{"formula": "MgO", "sg": "Fm-3m", "case": "fully relaxed (111)[11-2] shear deformation", "xc": "r²SCAN", "remark": "past the first instability in r2SCAN", "strain normal to the plane (at 21% shear strain) [%]": 3.5, "strain normal to the plane (at 24.5% shear strain) [%]": 4.6, "strain normal to the plane (at 28% shear strain) [%]": 5.8, "strain normal to the plane (at 31.5% shear strain) [%]": 7.0, "strain normal to the plane (at 35% shear strain) [%]": 8.3, "strain normal to the plane (at 38.5% shear strain) [%]": 9.6}
{"formula": "Ti", "sg": "P63/mmc", "case": "fully relaxed (0001)[2-1-10] shear deformation", "xc": "r²SCAN", "remark": "in r2SCAN the structure is unstable, or nearly so, even before it's strained", "strain normal to the plane (at 1.4% shear strain) [%]": 0.0, "strain normal to the plane (at 3.5% shear strain) [%]": 0.0, "strain normal to the plane (at 7% shear strain) [%]": 0.1, "strain normal to the plane (at 10.5% shear strain) [%]": 0.2, "strain normal to the plane (at 14% shear strain) [%]": 0.4, "strain normal to the plane (at 17.5% shear strain) [%]": 0.4}
{"formula": "AlN", "sg": "P63mc", "case": "ordered substitutional alloy with Ca occupying 1/8 of the Al sites, wurtzite structure, neutral Al7CaN8 cell of symmetry Cm, in shear on (10-10) along [-12-10], other stresses relaxed", "xc": "r²SCAN", "remark": "the cell distorts with no load, and only one orientation of that was followed", "strain normal to the plane (at 1.4% shear strain) [%]": 0.0, "strain normal to the plane (at 3.5% shear strain) [%]": 0.1, "strain normal to the plane (at 7% shear strain) [%]": 0.6, "strain normal to the plane (at 10.5% shear strain) [%]": 1.2, "strain normal to the plane (at 14% shear strain) [%]": 1.9, "strain normal to the plane (at 17.5% shear strain) [%]": 2.6}
{"formula": "AuAl2", "sg": "Fm-3m", "case": "fluorite structure, (001)[100] shear, other stress components relaxed", "xc": "r²SCAN", "strain normal to the plane (at 1.4% shear strain) [%]": 0.0, "strain normal to the plane (at 3.5% shear strain) [%]": -0.2, "strain normal to the plane (at 7% shear strain) [%]": -0.6, "strain normal to the plane (at 10.5% shear strain) [%]": -1.7, "strain normal to the plane (at 14% shear strain) [%]": -2.6}
{"formula": "NiAl", "sg": "Pm-3m", "case": "under a constant hydrostatic pressure of 8 GPa, in shear on (110) along [001], other stresses relaxed, stress and strain counted from the hydrostatic state", "xc": "r²SCAN", "strain normal to the plane (at 1.4% shear strain) [%]": 0.0, "strain normal to the plane (at 3.5% shear strain) [%]": 0.2, "strain normal to the plane (at 7% shear strain) [%]": 0.9, "strain normal to the plane (at 10.5% shear strain) [%]": 1.9, "strain normal to the plane (at 14% shear strain) [%]": 3.2, "strain normal to the plane (at 17.5% shear strain) [%]": 4.7}
{"formula": "Mo", "sg": "Im-3m", "case": "fully relaxed (110)[1-11] shear deformation", "xc": "r²SCAN", "strain normal to the plane (at 1.4% shear strain) [%]": 0.0, "strain normal to the plane (at 3.5% shear strain) [%]": 0.1, "strain normal to the plane (at 7% shear strain) [%]": 0.5, "strain normal to the plane (at 10.5% shear strain) [%]": 1.1, "strain normal to the plane (at 14% shear strain) [%]": 1.8, "strain normal to the plane (at 17.5% shear strain) [%]": 2.6}
{"formula": "WSi2", "sg": "I4/mmm", "case": "C11b structure, (011)[100] shear, all other stress components relaxed", "xc": "r²SCAN", "remark": "past the first instability in r2SCAN", "strain normal to the plane (at 17.5% shear strain) [%]": 3.2, "strain normal to the plane (at 19.2% shear strain) [%]": 3.9, "strain normal to the plane (at 21% shear strain) [%]": 4.6}
{"formula": "Ta", "sg": "Im-3m", "case": "fully relaxed (112)[11-1] shear deformation", "xc": "r²SCAN", "strain normal to the plane (at 11.4% shear strain) [%]": -1.2, "strain normal to the plane (at 12.2% shear strain) [%]": -1.3, "strain normal to the plane (at 14% shear strain) [%]": -1.4, "strain normal to the plane (at 17.5% shear strain) [%]": -1.2, "strain normal to the plane (at 21% shear strain) [%]": -0.5, "strain normal to the plane (at 24.5% shear strain) [%]": 0.6}
{"formula": "Ge", "sg": "Fd-3m", "case": "in shear on (111) along [-1-12], other stresses relaxed", "xc": "r²SCAN", "strain normal to the plane (at 1.4% shear strain) [%]": 0.0, "strain normal to the plane (at 3.5% shear strain) [%]": 0.0, "strain normal to the plane (at 7% shear strain) [%]": 0.2, "strain normal to the plane (at 10.5% shear strain) [%]": 0.4, "strain normal to the plane (at 14% shear strain) [%]": 0.9, "strain normal to the plane (at 17.5% shear strain) [%]": 1.4}
{"formula": "Ru", "sg": "P63/mmc", "case": "fully relaxed (11-22)[11-2-3] shear deformation", "xc": "r²SCAN", "strain normal to the plane (at 19.2% shear strain) [%]": 4.3, "strain normal to the plane (at 21% shear strain) [%]": 5.2}
{"formula": "Si", "sg": "Fd-3m", "case": "fully relaxed (001)[110] shear deformation", "xc": "r²SCAN", "strain normal to the plane (at 21% shear strain) [%]": 2.2, "strain normal to the plane (at 24.5% shear strain) [%]": 2.8, "strain normal to the plane (at 28% shear strain) [%]": 3.3, "strain normal to the plane (at 29.8% shear strain) [%]": 3.5, "strain normal to the plane (at 31.5% shear strain) [%]": 3.8}
{"formula": "ZrN", "sg": "Fm-3m", "case": "fully relaxed (111)[11-2] shear deformation", "xc": "r²SCAN", "remark": "past the first instability in r2SCAN", "strain normal to the plane (at 28% shear strain) [%]": 6.7, "strain normal to the plane (at 31.5% shear strain) [%]": 8.3, "strain normal to the plane (at 35% shear strain) [%]": 10.1, "strain normal to the plane (at 38.5% shear strain) [%]": 11.9, "strain normal to the plane (at 42% shear strain) [%]": 13.8, "strain normal to the plane (at 45.5% shear strain) [%]": 15.9}
{"formula": "MoSi2", "sg": "I4/mmm", "case": "C11b structure, in biaxial tension in (100), equal strains in the plane, free along its normal", "xc": "r²SCAN", "strain normal to the plane (at 0.8% biaxial strain) [%]": -0.4, "strain normal to the plane (at 2% biaxial strain) [%]": -0.9, "strain normal to the plane (at 4% biaxial strain) [%]": -1.8, "strain normal to the plane (at 6% biaxial strain) [%]": -2.6, "strain normal to the plane (at 8% biaxial strain) [%]": -3.4}
{"formula": "NiSi", "sg": "Pnma", "case": "MnP-type phase, lattice parameters b < a < c, strained equibiaxially in tension parallel to (001), stress-free along the normal", "xc": "r²SCAN", "strain normal to the plane (at 0.8% biaxial strain) [%]": -0.7, "strain normal to the plane (at 2% biaxial strain) [%]": -1.9, "strain normal to the plane (at 4% biaxial strain) [%]": -4.0, "strain normal to the plane (at 6% biaxial strain) [%]": -6.6, "strain normal to the plane (at 8% biaxial strain) [%]": -9.4, "strain normal to the plane (at 9% biaxial strain) [%]": -10.6}
{"formula": "C", "sg": "P63/mmc", "case": "graphitic phase, sheared on the (0001) plane in the [2-1-10] direction, remaining stresses zero", "xc": "r2SCAN+rVV10", "strain normal to the plane (at 1.4% shear strain) [%]": 0.0, "strain normal to the plane (at 3.5% shear strain) [%]": 0.1, "strain normal to the plane (at 7% shear strain) [%]": 0.2, "strain normal to the plane (at 8.8% shear strain) [%]": 0.4, "strain normal to the plane (at 10.1% shear strain) [%]": 0.5, "strain normal to the plane (at 10.5% shear strain) [%]": 0.5}
{"formula": "GaN", "sg": "P63mc", "case": "WZ, (10-11)[-12-10] shear loading, other σ_ij = 0", "xc": "r²SCAN", "strain normal to the plane (at 1.4% shear strain) [%]": 0.0, "strain normal to the plane (at 3.5% shear strain) [%]": 0.0, "strain normal to the plane (at 7% shear strain) [%]": 0.1, "strain normal to the plane (at 10.5% shear strain) [%]": 0.2, "strain normal to the plane (at 14% shear strain) [%]": 0.4, "strain normal to the plane (at 17.5% shear strain) [%]": 0.6}